Crystal  System  Functional  Remark  Bader charge on Br in the ground state [e]  Spread of initial-state Br 3d5/2 binding-energy shifts over like sites (maximum minus minimum) [eV]
Si(100)-(2×1), with one OH and one H on each dimer, and every OH on the same side of the row  Br atom (bonded to Ti; one of 4 alike) of intact adsorbed TiBr4, coverage 0.85 per nm²  r2SCAN on r2SCAN+rVV10 geometries  the surface is metastable, as it has a lower form  -0.50  0.38